Calculated properties

r2SCAN+rVV10 gives a neutral ruthenium-on-aluminum antisite (Ru_Al) in RuPt2NiAl4 in I4/mmm (cell size N_atoms = 32) a density of states within about 0.4 eV of the Fermi level of 0.352 states/eV per atom.
DFT-LDA gives Cs2KIrH6(110) surface in Fm-3m (9.3 Å thick film) a theoretical band gap of 1.61 eV.
PET-OMat-S (machine-learned potential) gives a neutral vacant carbon site (Va_C) (site 1 of 3) in Zr7C3N4 in Cm (pure-element reservoirs, 42-atom supercell) a defect formation energy of 1.43 eV.
GGA-PBEsol predicts that a neutral Pd vacancy (site 2 of 4) in HfPd9Bi2 in P4/mmm (24-atom cell) has a density of states within about 0.4 eV of the Fermi level of 0.465 states/eV per atom.